DFT results

an interstitial N2 molecule in amorphous In-Ga-Zn oxide (In:Ga:Zn = 2:1:2) (charge 0, as an N2 molecule, with N bonded to no metal, and N bonded to Zn at 2.34 Å) was studied in DFT-r2SCAN (remark: a learned potential made the glass), where its N–N bond length equals 1.096 Å, its maximum harmonic wavenumber ν̃_max of the defect atoms, host held fixed equals 2351 1/cm and its avg. Bader charge per atom of that N equals -0.07 e.

an interstitial N2 molecule in amorphous In-Zn oxide (In:Zn = 1:1) (charge 0, as an N2 molecule, with N bonded to In at 2.34 Å, and N bonded to In at 2.52 Å) was studied in DFT-r2SCAN (remark: a learned potential made the glass), where its N–N bond length equals 1.094 Å, its maximum harmonic wavenumber ν̃_max of the defect atoms, host held fixed equals 2372 1/cm and its avg. Bader charge per atom of that N equals -0.07 e.

interstitial molecular N2 in amorphous gallium zinc oxide (Ga:Zn = 2:1) (charge 0, as an N2 molecule, with N bonded to no metal, and N bonded to Zn at 2.50 Å) was studied in DFT-r2SCAN (remark: a learned potential made the glass), where its N–N bond length equals 1.095 Å, its maximum harmonic wavenumber ν̃_max of the defect atoms, host held fixed equals 2376 1/cm and its avg. Bader charge per atom of that N equals -0.04 e.

Within DFT-r2SCAN, an interstitial N2 molecule in amorphous In-Ga-Zn oxide (In:Ga:Zn = 5:1:6) (charge 0, as an N2 molecule, with N bonded to no metal, and N bonded to Zn at 2.32 Å) (remark: a learned potential made the glass) is found to have a N–N bond length of 1.099 Å, a maximum harmonic wavenumber ν̃_max of the defect atoms, host held fixed of 2316 1/cm and an avg. Bader charge per atom of that N of -0.08 e.